A C atom (bonded to 2 H and 2 C) of intact adsorbed Si(nPr)(OMe)3 on hydroxylated monoclinic ZrO2(-111), with 4.5 bridging OH per nm² (coverage 0.75 per nm²) was studied in r2SCAN+rVV10 (remark: a bond of the surface opens), where its bonded C–H distance equals 1.09 angstrom, its shortest C–C bond length equals 1.52 angstrom, its longest C-C bond distance equals 1.54 angstrom and its vertical position with respect to the top non-H surface atom prior to adsorption equals 3.1 angstrom.

Ni(tmeda)Cl adsorbed on Al-terminated NiAl(100) (tmeda: tetramethylethylenediamine) was studied in rev-vdW-DF2, where its q_ads (Bader) equals -1.95 e, its ΔΦ upon adsorption (1 adsorbate per 1.49 nm²) equals -1.11 eV and its highest unscaled harmonic adsorbate frequency ω_max equals 3067 cm⁻¹.

Within BEEF-vdW on rev-vdW-DF2 geometries, an ordered monolayer of the silanetriol C10H7F17O3Si (O-H* + R-Si(OH)3 → O-Si(OH)2R* + H2O, R = 1H,1H,2H,2H-perfluorodecyl) on hydroxylated α-Al2O3(1-102), with 4.1 terminal OH and 4.1 bridging OH per nm² (2.74 molecules per nm², 2 per cell) (remark: this kind of calculation missed its lab check; such changes were mostly too negative; the silanes aren't cross-linked) is found to have a work function shift ΔΦ on coating (vacuum-level step, excluding band bending) of 0.92 eV.

An O atom (neighbours Ga at 1.86 Å (which has 4 O), Zn at 2.06 Å (4 O), In at 2.12 Å (6 O), In at 2.23 Å (6 O)) in amorphous oxide with a metal composition of In:Ga:Zn = 1:1:2 (quenched structure 5, no defects, broadening of 1 eV, energy axis shifted so the ZnO peak matches experiment) was studied in r2SCAN with a full core hole (remark: not checked against measurements; a learned potential made the glass), where its maximum cross-section σ_max of the 1st of 2 O K-edge absorption peaks equals 1.21 Mb and its σ_peak (O K-edge, 2nd of 2 peaks) equals 0.90 Mb.

Al_Ir-V_Ir pair in IrAl3 [P63/mmc] was studied in r²SCAN (remark: not checked against measurements; its lowest form is Al vacancy plus 2 × Al on Ir's site; a lower path may exist; may depend on the cell's size; may not be converged with the cell's size; the crystal distorts easily, so it may depend on the cell), where its migration volume ΔVm along [001] equals -5.7 Å³ and its modulus of the saddle-point imaginary phonon frequency for c-axis migration equals 1.6 THz.

Within HISS, a Si vacancy near the SiO2/Si(001) interface (model 3) (depth 0.5 Å in Si (interface 1), site coordinated by 4 Si) (remark: one site in one model; one charge is only metastable; includes a wider rearrangement of the stack; its rebonding leaves an atom further out short of a bond; the same calculation in HSE06 missed its lab check) is found to have a (0/-2) charge transition level above the Si VBM of 2.18 eV and a (-1/-2) charge transition level above the Si VBM of 2.16 eV.

a parallel bilayer of H-WTe2 on SnS2 in AbC BcB stacking (anion positions in capital letters, lowest plane first, strained to remove the lattice mismatch) was studied in rev-vdW-DF2 (remark: not checked against measurements; rough, as the gap is nearly or fully closed), where its electrostatic potential step Δφ across the slab (vacuum above minus below) equals 378.6 mV, its interlayer shear mode of rigid layers equals 18.7 cm⁻¹ and its layer-breathing mode (LBM) frequency for rigid layers equals 29.8 cm⁻¹.

A C atom (bonded to O and 2 C, and to O of the surface) of intact adsorbed acetylacetone (enol) on hydroxyl-covered hexagonal La2O3(0001) bearing 10.0 OH groups per square nanometer (surface coverage 0.83 nm⁻²) was studied in PBEsol ΔSCF on r2SCAN+rVV10 geometries (remark: not checked against measurements; one of several forms of this termination; the surface is metastable, as it has a lower form; at best metastable, as a reacted form is lower; a bond of the surface opens; a little less sure, as it converged slowly), where its C 1s binding energy shift vs. gas-phase acetylacetone (reference C bonded to O and 2 C, bond lengths to non-H atoms 1.25, 1.43 and 1.50 Å) equals -1.58 eV.

Within PW6B95-D3(BJ)//ωB97X-D3(BJ), the vapor-phase protonolysis Rh(C5H4Et)(CO)2 + N2H4 → Rh(NH2NH)(CO)2 + C5H5Et (EtCpH: 1-ethylcyclopentadiene) (remark: the same calculation in ωB97M-V missed its lab check on activation energies) is found to have an enthalpy of the singlet transition state relative to the separated reactants at 298 K of 122.8 kJ/mol.

Within transition-state theory on RPBE with r2SCAN+rVV10's prefactor, an O adatom on Ag(110) (remark: the same calculation in r2SCAN+rVV10 missed its lab check on barriers) is found to have a hop frequency per pathway in the second easiest direction at 25 °C of 6.1e+06 s⁻¹, a hop frequency per pathway in the second easiest direction at 100 °C of 7.4e+07 s⁻¹, a hop frequency per pathway in the second easiest direction at 250 °C of 1.3e+09 s⁻¹ and a hop frequency per pathway in the second easiest direction at 400 °C of 6e+09 s⁻¹.

Rh(CH2CHCH2)3* → Rh(CH2CHCH2)2(CH2CHCH)* + H* on Rh(211) precovered with 7.9 O/nm² (cell cross-section 1.78 nm^2) was studied in optB88-vdW//rev-vdW-DF2 (remark: the same calculation in rev-vdW-DF2 missed its lab check on clean surfaces' barriers; it binds differently on the clean surface), where its change in transition-state energy from the clean surface, with both energies relative to the gas equals 2.13 eV.

Within PBEsol ΔSCF on r2SCAN+rVV10 geometries, a surface O atom (bonded to H and Zn, and to Sn of the adsorbate; 0.7 Å above the adsorbate-free surface's top heavy atom) beside the adsorbed product of the step O-Sn(OMe)3* + H2O → O-Sn(OH)(OMe)2* + MeOH (earlier: Sn(OMe)4 monomer binds at O-H and loses OMe as MeOH) on hydroxyl-covered wurtzite-type ZnO(0001) bearing 5.6 bridge-bonded OH groups per square nanometer (surface coverage 0.92 nm⁻²) (remark: its lab check passed, but had no case like this; the slab has an unscreened polarization field; the slab's own field lowers the top's lines by roughly 0.2 eV against the substrate's; the product may have lower forms) is found to have an O 1s BE (vs. E_vac of the adsorbate-free surface, one-point calibration to experiment) of 535.25 eV and a binding energy offset of the oxygen 1s photoemission peak from the substrate's own peak of 1.72 eV.

An O atom (neighbours Ga at 1.77 Å (which has 4 O), Ga at 1.83 Å (4 O), Ga at 2.19 Å (6 O); 3.29 Å from the defect) at an O vacancy holding one H (charge +1; as H on metal; the missing O was bonded to 3 Ga; nearest metals Ga at 1.7 Å, Ga at 1.9 Å, Ga at 2.8 Å, Ga at 2.9 Å and Ga at 3.2 Å) in amorphous Ga2O3 was studied in HSE06 ΔSCF on r2SCAN geometries (remark: not checked against measurements; a learned potential made the glass; without the cell's charged background, about 0.2 eV higher per unit of positive charge), where its O 1s core-level binding energy shift relative to the O average in the defect-free film equals 0.19 eV.

One triplet O2 molecule in a-TiO2 (at one cell's bottleneck, in a ring of 4 Ti and 4 O atoms, centred 1.95 Å from the nearest atom of the undisturbed glass, closest contact O to Ti 2.26 Å) was studied in rev-vdW-DF2 on r2SCAN+rVV10 geometries (remark: not checked against measurements; a learned potential made the glass; bonds of the glass change; the search can miss sites where the gas takes an electron or reacts; the gas is partly an ion, which semilocal DFT favours; a lower path may be missing), where its permeation energy barrier ΔE_perm (top of the easiest pathway through the glass, with the free gas as zero) equals 3.11 eV and its percolation barrier for diffusion through the glass, measured from the deepest site equals 2.14 eV.

The etch step Br2(g) → Br (on 1 Hf and 1 O) + Br (on 1 Hf) (Br2 breaking its Br-Br bond) on adsorbate-free amorphous HfO2 (1.19 nm^2 surface supercell) was studied in r2SCAN+rVV10 (remark: one patch of a glass that a learned potential made), where its QTAIM charge of the reacting Hf atom in the transition state equals 2.66 e and its QTAIM charge of the reacting O atom in the transition state equals -1.00 e.

V_O–Y_Ge in quartz-type germanium oxide (charge +1, atom: O with 1 Ge at 1.71 Å and 1 Y at 2.07 Å, 2.1 Å from the defect) was studied in r²SCAN, where its ground-state q_Bader(O) equals -1.28 e and its O Bader charge variation ΔQ with respect to the perfect lattice equals -0.02 e.

an In adatom on W(100) was studied in r2SCAN+rVV10 (remark: the program warned about an electronic state; the slab's magnetism may be an artefact), where its d_min(adatom–W) at the saddle point of the lowest-energy hopping path equals 2.78 angstrom, its saddle-point height over the outermost atom of the clean surface, lowest-energy hopping path equals 2.10 angstrom, its Bader charge at the transition state for the most favourable hop equals 0.02 e and its absolute value of the Hirshfeld-projected spin moment on the adatom, easiest-hop TS equals 0.01 μB.

A surface Cu atom (bonded to O, and to F of the adsorbate; 1.1 Å below the adsorbate-free surface's top heavy atom; one of 4 alike) beside reacted NF3 (split into NO (with O from the slab, with no bond to the surface) and 3 × F (on Cu)) on bare Cu2O(111) (coverage 0.81 per nm²) was studied in HSE06 ΔSCF on r2SCAN+rVV10 geometries (remark: its lab check passed, but had no case like this; another termination may be more stable; the surface is metastable, as it has a lower form; includes a rearrangement of the slab; its calibration, in a metal, may not carry over; other products may be lower; less sure, as electrons probably drifted into a level that the hole pulls down; less sure for a transition metal in a compound), where its Cu 2p3/2 BE (vs. E_vac of the adsorbate-free surface, one-point calibration to experiment) equals 936.87 eV.

The point defect B_i in CdMg3Te4 [P-43m] (chemically ordered alloy) was studied in r2SCAN+rVV10 with HSE06 band edges (remark: a lower state may be missing; spin-orbit coupling matters here, and is left out; an unsure finite-size correction; the host's gap may be too narrow), where its (+1/+3) transition level above the valence band equals 0.82 eV and its (+1/+3) transition level below the conduction band equals 1.93 eV.

Within DD-PBE0 on HSE06 geometries, Co_i–Zn_Si in diamond cubic elemental silicon (charge -1, spin 1, about C3v symmetry, nucleus: Si with 4 Si at 2.36 to 2.39 Å and 1 Co at 2.78 Å, 2.78 Å from the atom with the most spin, mean of 3 alike) (remark: the isotropic part lacks core polarization) is found to have a ²⁹Si isotropic hyperfine coupling constant of -12.9 MHz and an axial component b of the ²⁹Si hyperfine tensor (A∥ = a + 2b) of -0.87 MHz.

Within RPBE//r2SCAN+rVV10, the reaction W(CO)6 → W(CO)5* + CO* (dissociative adsorption) on pristine Pt(111) surface (periodic surface cell, 1.07 nm²) (remark: r2SCAN+rVV10 missed its lab check on barriers; its electronic state is in doubt) is found to have an energy barrier measured from the adsorbed state of 0.10 eV, a ΔETS with reactants at infinite separation as reference of 0.04 eV and an activation energy of the reverse reaction of 1.03 eV.

The point defect Ni_i in cubic boron monoarsenide (minimum-energy geometry along the jump path) was studied in HSE06 (remark: not checked against measurements), where its elastic dipole P at charge 0, with Pij = P δij (positive for expansion of the host) equals 7.1 eV.

Within r²SCAN, barium and tungsten co-doped HfO2, monoclinic P21/c polymorph, 6.25% and 6.25% of cation sites respectively (fully relaxed Hf28Ba2W2O64 supercell, one special quasi-random structure) (remark: not checked against measurements) is found to have a direction-averaged optical permittivity of 4.60.

Within LAK on r2SCAN+rVV10 geometries, 2H-MoSe2:Os (P63/mmc, [Os] = 6.7×10²⁰ cm⁻³, 4.17% of Mo sites) (layered bulk, q = 0 dopants in a periodic supercell, cell fixed at the host r2SCAN+rVV10 lattice, dopant site mm2, spin-orbit coupling not included) (remark: not checked against measurements; another form is close in energy, and other methods may prefer it) is found to have an energy shift of the top of the valence band on doping, with the cores of the host atoms lined up of -0.064 eV, a Bloch character retained by the valence band edge of 90 %, an Os character of the VBM of 4.7 %, a doping-induced conduction band edge shift (aligned at the host cores) of -0.054 eV, a conduction-band-edge spectral weight after doping of 79 % and a fraction of the conduction band edge state on osmium of 7.9 %.

amorphous SrTiO3 with one added Mg atom (+2 charge state, average over supercells) was studied in HSE06 on r2SCAN geometries (remark: not checked against measurements; a learned potential made the glass), where its migration barrier over 10 Å from the lowest-energy site equals 2.11 eV.

Within r²SCAN, an O atom (bonded to 1 In and 2 Ga; to 2 In and 2 Ga without the defect; 3.48 Å from the defect) at interstitial H (charge +1; as a hydroxyl; nearest metals Ga at 2.5 Å, In at 2.6 Å, Ga at 2.7 Å, In at 2.9 Å and Ga at 2.9 Å) in amorphous oxide with a metal composition of In:Ga:Zn = 2:3:1 (remark: such values missed their lab check; a learned potential made the glass) is found to have a ¹⁷O QCC (C_Q) of -2.62 MHz and an asymmetry parameter of the nuclear quadrupole interaction of 0.26.

Within r²SCAN, the tetragonal (P42/nmc) phase of Hf0.5Zr0.5O2 doped with Lu on 6.25% of cation sites, with 1.56% of the O sites vacant for charge compensation (epitaxially strained to the (001) plane of the polar phase at -2% biaxial strain, in its own lowest-energy orientation, single Hf15Zr15Lu2O63 SQS) (remark: the same calculation in r2SCAN+rVV10 missed its lab check) is found to have an energy difference from the polar Pca2_1 film, E − E_film(Pca2_1) of 21.4 meV per formula unit.

Li on Ga's site next to Mg on Ga's site in wurtzite GaN [P63mc] (charge -1, spin 1, about Cs symmetry, nucleus: N with 2 Ga at 1.92 Å, 1 Mg at 2.04 Å and 1 Li at 2.19 Å, with the most spin) was studied in HSE06, where its ¹⁴N principal hyperfine coupling constant (smallest in magnitude) equals -5.72 MHz, its intermediate-magnitude principal value of the ¹⁴N hyperfine tensor equals -6.58 MHz, its ¹⁴N hyperfine A-tensor eigenvalue with the largest absolute value equals 48.2 MHz and its core-polarization contribution to the ¹⁴N isotropic hyperfine coupling constant equals -18.6 MHz.

Within PW6B95-D3(BJ)//ωB97X-D3(BJ), the gas-phase ligand exchange GaF3 + SiH(CH3)3 → GaHF2 + SiF(CH3)3 (remark: not checked against measurements) is found to have an enthalpy of the singlet transition state relative to the separated reactants at 298 K of -23.2 kJ/mol.

hexagonal AlN (P63mc) with Pb substituting for 2.78% of the Al atoms (1.3×10²¹ cm⁻³) (neutral dopants arranged periodically, fixed undoped r2SCAN cell, without spin-orbit interaction) was studied in LAK on r2SCAN geometries (remark: not checked against measurements), where its doping-induced shift of the lowest level of the split valence band edge (minority spin) equals -0.480 eV, its lowest Ev sublevel spectral weight (minority spin) equals 13 %, its doping-induced energy shift of the second-lowest VBM sublevel, minority spin equals 0.039 eV and its spectral weight of the second-lowest-energy component of the split valence band maximum in the minority-spin channel equals 82 %.

Within r²SCAN, O interstitial near the amorphous La2O3/amorphous SiO2 interface (amorphous La2O3 layer, 1.8 Å away from interface 1, bonded to 4 lanthanum atom(s) when the charge is +2 and 4 when it is -2) (remark: one site in one model; a metastable level in HSE06; the defect moves or rebonds away from this site; not converged with the cell's size; the same calculation in HSE06 missed its lab check) is found to have a trap energy ET − EV for the +1/0 transition, with respect to the a-La2O3 valence band of 0.22 eV.

Within optB88-vdW//rev-vdW-DF2, Al(C2H5)3Cl(ads) → Al(C2H5)2Cl(ads) + C2H5(ads) on Ni2Al3(10-11) with Al termination (remark: the same calculation in rev-vdW-DF2 missed its lab check) is found to have an activation energy (Ea) relative to the adsorbed reactant state of 0.37 eV.